Sr3Sc2O5Te (P4/mmm), P_O defect (4-fold site), 10% P substitution by DFT-PBEsol (remark: doubtful: the moment doesn't fit the electron count, so bands are partly filled on this k-mesh) => total magnetization of the cell 0.759 μ_B, maximum site-projected spin moment 0.227 μ_B
GeSi2 (P63/mmc), V_Si[0] defect (next to 4 Si), 36-atom supercell by DFT-r2SCAN (remark: doubtful: the moment doesn't fit the electron count, so bands are partly filled on this k-mesh) => total magnetization of the cell 0.623 μ_B, maximum site-projected spin moment 0.083 μ_B
CsMnCl3 (Pm-3m), neutral O interstitial, 30-atom cell by DFT (LDA) => total magnetization of the cell 0.000 μ_B, maximum site-projected spin moment 4.651 μ_B
Ba2HgO2Br2 (C2/m), Te_Br defect, substituted fraction x = 1/8 by optPBE-vdW => total magnetization of the cell 0.999 μ_B, maximum site-projected spin moment 0.354 μ_B
InCuHfSe3 (Cmcm), Pb substituting for In, 1 in 6 by r2SCAN+rVV10 (remark: doubtful: the moment doesn't fit the electron count, so bands are partly filled on this k-mesh) => total magnetization of the cell 0.878 μ_B, maximum site-projected spin moment 0.077 μ_B
KAt (potassium astatide) (Fm-3m), V_At[0] defect, 32-atom supercell by mBEEF => total magnetization of the cell 1 μ_B, maximum site-projected spin moment 0.007 μ_B
modified spinel magnesium orthosilicate, Sb_Si defect, substituted fraction x = 1/4 by r2SCAN+D3(BJ)-ATM => total magnetization of the cell 1 μ_B, maximum site-projected spin moment 0.213 μ_B
In3Ga2AlP6 (Pm), V_In[0] defect (site 3 of 3), 24-atom supercell by DFT (LDA) (remark: doubtful: the moment doesn't fit the electron count, so bands are partly filled on this k-mesh) => total magnetization of the cell 0.844 μ_B, maximum site-projected spin moment 0.343 μ_B